Calculated properties

crystal  symmetry  method  remark  formation energy [eV per atom]  experiment
LiPdGaF6  P-31c, No. 163  DFT-r2SCAN  -  -2.37  -
ideal beta-cristobalite GeO2  Fd-3m  DFT-PBEsol  -  -1.52  GeO2 (phase not stated): formation enthalpy = -2 eV/atom (298 K)
Zn5S3Se2  Cm, No. 8  DFT-r2SCAN  doubtful: it includes the strain energy of another functional's geometry  -0.91  -
LuMo6S8  R-3, No. 148  PW91  doubtful: it includes the strain energy of another functional's geometry  -0.90  -
GeSb2S4  R3m, No. 160  DFT (LDA)  doubtful: it includes the strain energy of another functional's geometry  -0.37  -
BaPd2PSb  P4mm, No. 99  SCAN  -  -0.81  -
ZrTiGe2  Pmma, No. 51  r2SCAN+rVV10  doubtful: it includes the strain energy of another functional's geometry  -0.56  -
HfSnS4  C2/m, No. 12  LAK  doubtful: it includes the strain energy of another functional's geometry  -1.11  -